Calculated properties

At the DFT-HSE06 level, FrCsAgInCl6 (space group F-43m) shows a calculated VBM–CBM gap of 2.46 eV.

At the HSE06+D3(BJ) level, vulcanite copper monotelluride (biaxially strained by +4.5% in the (001) plane) shows an electronic density of states near the Fermi level (within about 0.2 eV) of 0.373 states/eV per atom, an average electron speed at the Fermi level of 6.796 10⁵ m/s and a mean in-plane normal stress in the tension-positive convention of 4.158 GPa.

At the DFT-r2SCAN level, CdCo2P2 (space group I4/mmm) shows a density ρ of 7.351 g/cm3, a mean nearest-neighbour distance of 2.364 angstrom, an a of 3.867 angstrom, a lattice parameter c of 8.829 angstrom and a mean bond length between the Cd site and its 16 nearest neighbours of 2.943 angstrom.

At the HISS level, Hg5S2SeTe2 (space group C2/m) shows an electronic density of states near the Fermi level (within about 0.2 eV) of 0.194 states/eV per atom.

According to DFT-PBEsol, Mg4IrAgGe2 (space group P-6m2) has a K0 of 85 GPa.

At the DFT (LDA) level, AgTlSnCl6 (space group P312) (remark: doubtful: it includes the strain energy of another functional's geometry) shows a formation enthalpy of -0.97 eV atom⁻¹.

According to B3LYP, KNaMg2Si4O10F2 (space group C2/m) has a calculated direct band gap of 7.346 eV.

At the DFT-PBEsol level, Mg4ScAg (space group P4/mmm) shows an a of 3.284 angstrom, a lattice parameter c of 11.63 angstrom, a density ρ of 3.311 g/cm3 and a mean nearest-neighbour distance of 2.977 angstrom.

According to r2SCAN+D3(BJ)-ATM, Al2Ga2GeO8 (space group C2/m) (remark: doubtful: it includes the strain energy of another functional's geometry) has a formation enthalpy of -2.51 eV atom⁻¹.

According to PET-MAD-S 1.6 (machine-learned potential), Sr4SnP (space group P4/mmm) has a volume per atom of 36.9 Å³ per atom.

At the DFT (LDA) level, indium monoselenide (space group R-3m) shows a volume per atom of 28.5 Å³ per atom.

At the GAM level, D022 VPd3 (shear strain of +1.5% between the [100] and [001] directions) shows a net magnetic moment μ of 0.47 Bohr magnetons per atom.

At the DFT-r2SCAN level, cesium hexachloroantimonate (space group R-3) shows a lowest ω_opt(Γ) (< 0 if imaginary) of 39.95 1/cm, an average high-frequency dielectric constant of 2.880, a direction-averaged n(0) of 1.697 and a birefringence (ne − no) of 0.025.

At the DFT-PBEsol level, LaCo3Cu2 (space group P6/mmm) shows a net magnetic moment μ of 0.58 Bohr magnetons per atom.

According to PET-OMAD-S (machine-learned potential), TiRuTe (space group F-43m) has a polycrystalline shear modulus in the Voigt-Reuss-Hill approximation of 26.87 GPa, a polycrystalline Young's modulus (Hill) of 75.16 GPa, a single-crystal elastic constant C11 of 168.3 GPa, a single-crystal elastic constant C12 of 101.1 GPa, a single-crystal elastic constant C44 of 23.14 GPa and a Poisson's ratio νH in the Hill approximation of 0.399.

According to BEEF-vdW, ZrVCu (space group Imma) (on the lattice of ZrVIr) has a net magnetic moment μ of 0.17 Bohr magnetons per atom.